Computed values

| Compound | Space group | Case | Functional | Result |
|---|---|---|---|---|
| Lu4Ti3O12 | R-3 | -2% biaxial strain in the (0001) plane | r2SCAN | ΔE vs. the undeformed cell 12.50 meV per atom; ⟨σ$_{∥}$⟩ (tension positive) -8.724 GPa |
| CaCH2Se3Cl | C2/m | - | PBEsol | average distance from the Se site to its first coordination shell 1.686 Å |
| bismuth telluride | - | sheet | PBEsol+D3(BJ) | electron affinity (EA) 4.26 eV |
| LaH$_{2}$F | P6/mmm | - | r2SCAN | theoretical lowest direct band-gap energy E$_{dir}$ 2.800 eV |
| GaScN2 | P4/mmm | on the lattice of GaAlN2 | PBE | ⟨d$_{NN}$⟩ 2.089 Å; average of the 6 shortest interatomic distances from the Sc site 2.089 Å |
| WTeMo$_{2}$O$_{12}$ | P4 | (100) plane strained biaxially by -1.5% | B3LYP | theoretical lowest direct band-gap energy E$_{dir}$ 2.278 eV |
| Sr2RuO2S2 | Imm2 | - | vdW-DF-C09 | average volume per atom 18.0 Å³ per atom |
| La$_{3}$BePS$_{4}$ | P-43m | (001) plane strained biaxially by -1% | PET-OMAD-S (machine-learned potential) | ΔE vs. the undeformed cell 1.310 meV per atom; ⟨σ$_{∥}$⟩ (tension positive) -0.854 GPa |